Calculated properties

Th2Al intermetallic (#140), (1 0 1) facet, 11.2 Å film by MACE-MPA-0 (machine-learned potential) → γ_surf 1.1 J m-2
Sn2SSe (#166), (11-20) facet, 4.2 Å film by DFT-PBEsol (remark: doubtful: it includes the strain energy of another functional's geometry) → γ_surf 0.2 J m-2
ZrP2 (zirconium phosphide) (#62), (0 1 0) facet, 3.5 Å film by DFT-PBEsol → γ_surf 1.3 J m-2
Ta2NbC3 (tantalum niobium carbide) (#71), (0 1 0) facet, 8.9 Å film by PET-OMat-S (machine-learned potential) → γ_surf 1.2 J m-2
GaAl2PAs2 (#44), (0 1 0) facet, 18.0 Å film by DFT-PBE → γ_surf 0.7 J m-2
HfTiGe2 (hafnium titanium germanide) (#11), (0 1 0) facet, 9.5 Å film by PET-OMAD-S (machine-learned potential) → γ_surf 1.7 J m-2
Ge2STe (Cm), (010) surface, 11.9 Å film by TPSS (remark: doubtful: it includes the strain energy of another functional's geometry) → γ_surf 0.2 J m-2
Ag, (1 1 0) facet, 13.2 Å film by EAM (force field) → γ_surf 1.0 J m-2 [experimental value: Ag (Fm-3m): mean surface energy 1.14 J/m²]
Ti2Mo3 (C2/m), (100) surface, 19.0 Å film by EAM (force field) → γ_surf 1.7 J m-2
TiVW2N2 (titanium vanadium tungsten nitride) (#44), (1 0 0) facet, 6.3 Å film by PET-OMAD-S (machine-learned potential) → γ_surf 1.9 J m-2
CrFeTe2 (Imm2), (010) surface, 5.7 Å film by DFT (LDA) (remark: doubtful: it includes the strain energy of another functional's geometry) → γ_surf 1.1 J m-2
Nb (Im-3m), (110) surface, 9.4 Å film by DFT-PBEsol (remark: doubtful: it includes the strain energy of another functional's geometry) → γ_surf 2.3 J m-2 [experimental value: Nb (Im-3m): mean surface energy 2.1 J/m² (high temperature, near melting point)]
NiCuAl (P3m1), (11-20) surface, 6.6 Å film by DFT-PBEsol → γ_surf 1.7 J m-2
B1 PbS, (0 0 1) facet, 14.7 Å film by DFT-PBEsol → γ_surf 0.3 J m-2
zinc-blende TaC, (1 1 0) facet, 10.2 Å film by DFT-PBEsol → γ_surf 2.5 J m-2 [experimental value: TaC (phase not stated): mean surface energy 1.29 J/m² (1373 K)]
Mg2CdZnO4 (magnesium cadmium zinc oxide) (#38), (0 1 0) facet, 12.0 Å film by PBE+D3 (remark: doubtful: it includes the strain energy of another functional's geometry) → γ_surf 1.1 J m-2
Cu, (1 1 0) facet, 13.9 Å film by DFT-PBEsol → γ_surf 1.9 J m-2 [experimental value: Cu (Fm-3m): mean surface energy 1.67 J/m²]
TiNbSi4 (titanium niobium silicide) (#38), (0 1 0) facet, 5.3 Å film by DFT-PBE (remark: doubtful: it includes the strain energy of another functional's geometry) → γ_surf 2.0 J m-2
rock-salt LiCl (Fm-3m), (110) surface, 14.6 Å film by RPBE (remark: doubtful: it includes the strain energy of another functional's geometry) → γ_surf 0.3 J m-2
h-TiAl2, (0 1 0) facet, 12.1 Å film by DFT-PBE → γ_surf 1.6 J m-2
CoPt2Ni (Pmmm), (110) surface, 8.7 Å film by DFT-PBE → γ_surf 1.7 J m-2
P2Te3 (Pnma), (010) surface, 5.8 Å film by DFT-PBE → γ_surf 0.2 J m-2
GaAl4As5 (gallium aluminum arsenide) (#82), (1 0 0) facet, 4.5 Å film by DFT-PBE (remark: doubtful: it includes the strain energy of another functional's geometry) → γ_surf 1.2 J m-2
W2Re intermetallic (#69), (0 0 1) facet, 6.6 Å film by revPBE (remark: doubtful: it includes the strain energy of another functional's geometry) → γ_surf 3.3 J m-2
Ge2BiSbTe5 (Cm), (010) surface, 9.1 Å film by SevenNet-l3i5 (machine-learned potential) → γ_surf 0.1 J m-2
lautite (CuAsS) (#62), (0 1 0) facet, 3.8 Å film by DFT-PBE (remark: doubtful: it includes the strain energy of another functional's geometry) → γ_surf 0.4 J m-2
TiMoSi4 (titanium molybdenum silicide) (#22), (1 1 0) facet, 6.1 Å film by DFT-PBE (remark: doubtful: it includes the strain energy of another functional's geometry) → γ_surf 2.3 J m-2
Hg3S2Se (#119), (1 0 0) facet, 6.3 Å film by SevenNet-0 (machine-learned potential) → γ_surf 0.2 J m-2
NiAs-type SnCu (#194), (10-10) facet, 14.1 Å film by PET-OMAD-S (machine-learned potential) → γ_surf 0.9 J m-2
Sb4Se3Te3 (#12), (0 1 0) facet, 4.1 Å film by WC (remark: doubtful: it includes the strain energy of another functional's geometry) → γ_surf 0.3 J m-2
NaYF4 (sodium yttrium fluoride) (#166), (11-20) facet, 7.9 Å film by DFT-PBE → γ_surf 0.4 J m-2
orthorhombic TiNiSi (#62), (0 0 1) facet, 10.5 Å film by DFT (LDA) (remark: doubtful: it includes the strain energy of another functional's geometry) → γ_surf 3.0 J m-2